DFT results

r²SCAN run on Al8Sb3P5 in C2 finished: formation energy from the elements = -0.41 eV/atom
GGA-PBEsol run on wurtz-stannite CdCu2S4Si, Bi dopant on a Cu site, 25% Bi substitution finished: theoretical energy gap between occupied and unoccupied states = 0.043 eV
HISS run on Ge8SSeSn4Te10 in Cm (remark: doubtful: the cells may differ in a second way, such as a distortion that only some of them made, so their differences needn't come from the stated change) finished: hole conductivity effective mass (directional harmonic mean) = 0.331 m0
GGA-PBEsol run on AsFe3 in Pm-3n, Al dopant on an As site, substituted fraction x = 1/8 finished: a-axis lattice constant = 4.537 angstrom, ⟨d⟩ from the doped site to its 12 NNs = 2.535 angstrom, lattice volume change on a per-atom basis = -0.212 %
LDA run on Sb2SeTe2, neutral Sb vacancy (next to 2 Se and 4 Te) in a sheet, pure-element reservoirs, 20-atom supercell (remark: doubtful: it includes the strain energy of another functional's geometry) finished: ΔEf = 2.05 eV
LDA run on Rh5Sn(010) surface in Cmmm, 11.6 Å thick layer finished: work function φ = 5.11 eV
GGA-PBEsol run on ordered MgHf1.5Zr0.5In in Fmmm finished: aggregate shear-wave velocity VS = 2.222 km/s, θD from the mean sound velocity = 268.4 K
HSE06 run on B6C in R-3m, Ge dopant on a B site (next to 1 C), substituted fraction x = 1/48 finished: D(E) averaged from about 0.4 eV below to about 0.4 eV above EF = 0.036 states/eV per atom